First-principles data

According to HSEsol, Br<sub>2</sub>Cl<sub>4</sub>SeTl<sub>2</sub> (space group I4/m, No. 87) has an ion-clamped dielectric constant of 4.66, a lowest Γ-point optical vibrational wavenumber of 22 cm^-1 and a max. Gamma-point phonon frequency (incl. LO/TO splitting) of 311 cm^-1.

At the DFT (r2SCAN) level, the thallium manganese sulfide TlMn<sub>2</sub>S<sub>4</sub> (space group P2/m, No. 10) shows a largest atom-resolved magnetic moment of 3.48 Bohr magnetons, a magnetic polarization J of 0.51 T, an absolute value of the spin polarization at E<sub>F</sub> of 100 % and a lowest energy among non-FM spin configurations, referenced to FM of 5 meV per magnetic atom.

At the Boltzmann equation in r2SCAN level, the scandium uranium oxide Sc<sub>2</sub>UO<sub>6</sub> (space group P4<sub>2</sub>/mnm, No. 136) shows a ratio of coherence conductivity κ<sub>c</sub> to total lattice thermal conductivity κ<sub>L</sub> at 300 K (BTE with the r2SCAN functional) of 5.21 %, a ratio of maximum to minimum directional lattice thermal conductivity at 300 K from the Boltzmann transport equation with the r2SCAN functional of 1.05, a smallest eigenvalue of the κ<sub>L</sub> tensor at 300 K (r2SCAN-BTE) of 8.52 W/(m·K), a mean phonon Γ/ω (r2SCAN, 300 K) of 1.8 % and a r2SCAN direction-averaged lattice thermal conductivity κ<sub>L</sub> at 300 K of 8.82 W/(m·K).

According to DFT (r2SCAN), intermetallic Ca<sub>2</sub>AuZn<sub>3</sub> (space group Cm, No. 8) has a crystal density of 6.27 g/cm³, a formation energy with respect to competing phases of 10 meV/atom, a cohesive energy per atom of 2.48 eV per atom and a density of states at the Fermi energy of 0.55 per eV per atom.

At the Boltzmann transport at a constant relaxation time (r2SCAN's bands fitted to HSE06's, with spin-orbit coupling) level, PbSnTe2 (space group R-3m) (temperature: 600, bands: hse06, doping: 19) shows a thermopower at 600 K for 10¹⁹ cm⁻³ hole doping within the constant scattering time approximation of 221 μV/K, a conductivity mass of holes (p = 10¹⁹ cm⁻³, T = 600 K) of 0.09 m_e, a Fermi surface complexity factor at a hole concentration of 10¹⁹ cm⁻³ and 600 K of 8.5, a p-type PF_max (600 K, τ = 10 fs) of 113.8 μW/(cm K²), a maximum p-type power factor along the best axis at 600 K (τ = 10 fs) of 117.6 μW/(cm K²) and a p-type PF_best/PF_worst at 600 K and the optimal doping for the best axis of 1.1.

According to Eliashberg theory (on r2SCAN's linear response, with PBEsol's spin-orbit correction), the titanium tantalum silicide TiTaSi<sub>4</sub> (space group Amm2, No. 38) (spin-orbit: if heavy) has an intrinsic coherence length ξ<sub>0</sub> (r²SCAN, SOC-corrected where applicable) of 194 nm, a r2SCAN Fermi-surface spread of the superconducting gap Δ<sub>k</sub>, including any spin-orbit correction of 69 % and a λ × mean-squared phonon energy from r2SCAN (SOC correction included, if any) of 497 meV².

According to hybrid DFT (HSE06), BiAl2Se4 (space group P4/nnc) has a calculated energy gap of 3.02 eV.

According to r2SCAN+U, of the electrons alone, at long wavelengths, the magnesium molybdenum oxide MgMo<sub>2</sub>O<sub>7</sub> (space group Pa-3, No. 205) has a linear birefringence of 0.000 and a refractive index of 1.656.

According to DFT (r2SCAN), the sodium tantalum nitride NaTa<sub>3</sub>N<sub>5</sub> (space group C2/m, No. 12) (treated as non-magnetic) has a formation energy per atom of -1.17 eV per atom.

At the DFT (r2SCAN) level, Cd2SnSiP4 (space group I-4) shows a crystal density of 4.41 g/cm³, a formation energy with respect to competing phases of 4 meV/atom and a cohesive energy per atom of 3.18 eV per atom.

At the hybrid DFT (HSE06) level, the cadmium zinc oxide CdZn<sub>2</sub>O<sub>3</sub> (space group Cc, No. 9) shows a calculated energy gap of 1.73 eV.

According to DFT (r2SCAN), BaO<sub>6</sub> (space group C2/c, No. 15) has a volume of 16.3 Å3/atom.

According to DFT (r2SCAN), the titanium niobium carbide TiNb<sub>5</sub>C<sub>6</sub> (space group C2/m, No. 12) has a G of 214 GPa and an elastic modulus of 519 GPa.

According to r2SCAN+rVV10, a (001)-oriented surface of barium indium phosphide Ba<sub>3</sub>In<sub>2</sub>P<sub>4</sub> (space group C2/c, No. 15) has a specific surface energy of 0.68 J m⁻².

According to DFT (PBEsol), Y5Al2O2 (space group Imma) has a B<sub>0</sub> of 75 GPa.

At the r2SCAN+rVV10 level, a (111)-oriented surface of lanthanum bismuth oxide La<sub>3</sub>BiO (space group Pm-3m, No. 221) shows a specific surface energy of 0.99 J m⁻².

At the DFT (r2SCAN) level, the (210) antiperovskite CTi<sub>3</sub>Tl surface shows a specific surface energy of 2.28 J m⁻².

According to r2SCAN+DMFT at 600 K with a fixed double counting, SrDy3Mn4Si4 (space group P4mm) has a relative resistivity variation (assumed scattering rate 1/τ → 0.1/τ) of 3 %, a S²σ (paramagnetic, DMFT, T = 600 K) of 0.1 μW/(cm K²) and a κ<sub>e</sub>(600 K) from paramagnetic DMFT of 5.4 W/(m·K).

At the DFT (r2SCAN) level, ordered TiGa<sub>0.5</sub>Al<sub>0.5</sub> (space group P4/mmm, No. 123) shows a G of 80 GPa and an elastic modulus of 197 GPa.

At the DFT (r2SCAN) level, intermetallic CaYZn<sub>4</sub> (space group Immm, No. 71) shows a crystal density of 5.26 g/cm³, a formation energy with respect to competing phases of 16 meV/atom, a cohesive energy per atom of 2.38 eV per atom and a density of states at the Fermi energy of 0.48 per eV per atom.

According to r2SCAN, with independent particles, intermetallic YPt<sub>2</sub>Al<sub>2</sub> (space group I4/mmm, No. 139) has a k (film, λ = 365 nm) of 1.94 and a n<sub>film</sub>(365 nm) of 2.19.

According to DFT (r2SCAN), the zirconium indium germanide Zr<sub>4</sub>InGe<sub>7</sub> (space group Pmm2, No. 25) (spin-orbit: if heavy) has a r2SCAN resistivity of a square wire of width 8 nm at 300 K, including any spin-orbit correction of 43.2 micro-ohm cm.

At the DFT (r2SCAN) level, ZrNi2Si2 (space group I4/mmm) shows a G of 90 GPa and an elastic modulus of 232 GPa.

At the DFT (r2SCAN) level, the (10-14) surface of Sc2TlS (space group R-3m) shows an E<sub>vac</sub> − E<sub>F</sub> of 3.39 eV.